Simulation summary

hybrid DFT (HSE06) predicts that In3SnPb2Sb3 (space group R3) has a B_0 of 31 GPa.
hybrid DFT (HSE06) predicts that ZrTiNi (space group P4/nmm) has a B_0 of 138 GPa.
MACE-MPA-0 (machine-learned potential) gives Ir2InGe (space group P4/mmm) a B_0 of 215 GPa.
PET-OMAD-S (machine-learned potential) predicts that CdGa4Sb4Te (space group R3m) has a B_0 of 46 GPa.
MACE-MPA-0 (machine-learned potential) predicts that CaSnAs2O8 (space group C2/m) has a B_0 of 59 GPa.
Stillinger-Weber (force field) predicts that Hg2Zn3S2Se3 (space group R3m) has a B_0 of 68 GPa.
GFN1-xTB (tight binding) predicts that Ti7Au (space group P4/mmm) has a B_0 of 150 GPa.
SevenNet-l3i5 (machine-learned potential) predicts that HfW2C2 (space group Immm) has a B_0 of 221 GPa.
DFT (PBEsol) predicts that SrPdNi (space group Imma) has a B_0 of 93 GPa.
DFT (PBEsol) gives Ag2GaBSSe3 (space group P1) a B_0 of 66 GPa.
DFT (r2SCAN) predicts that alpha-quartz silica (at 4.5 GPa) has a B_0 of 61 GPa. Measurements on SiO2 (quartz, P3121) at ambient pressure find a bulk modulus of 36.6 GPa.
MACE-MPA-0 (machine-learned potential) gives FeRu3Pt4 (space group I4/mmm) (remark: not the ground state) a B_0 of 281 GPa.
DFT (PBEsol) gives Sc6Lu2InS3 (space group C2/m) a B_0 of 68 GPa.
PET-OMat-S (machine-learned potential) gives CaLaCeZn (space group I4/mmm) a B_0 of 28 GPa.
DFT (PBEsol) gives WRh2Al (space group P4/mmm) a B_0 of 263 GPa.
DFT (PBEsol) predicts that Pt5Al (space group P4/mmm) has a B_0 of 258 GPa.